Crystal & Case & Theory & Remark & Lowest harmonic normal-mode frequency within the band [cm⁻¹] & Highest harmonic frequency in the band [cm⁻¹] \\
\hline
α-cristobalite SiO₂(101) with a surface NH₂ density of 4.9 nm⁻² & band of the wag of CH2 bonded to C and N (mixed with the umbrella of CH3 bonded to C; 3 modes per cell) at the reacting site after the step N-H* + Hf(NEtMe)4 → N-Hf(NEtMe)3* + HNEtMe, 1.6 nm² supercell & r²SCAN+rVV10 & such values missed their lab check in r2SCAN+rVV10; one of several forms of this termination; the product may have lower forms & 1363 & 1376 \\
H-passivated Si(100)-2×1 surface made up of H–Si–Si–H dimers & band of the symmetric C-H stretch of CH3 bonded to N (3 modes per cell) at the reacting site after the step Si-H* + Hf(NEtMe)4 → Si-Hf(NEtMe)3* + HNEtMe, 1.2 nm² supercell & r²SCAN+rVV10 & the product may have lower forms & 2926 & 2954 \\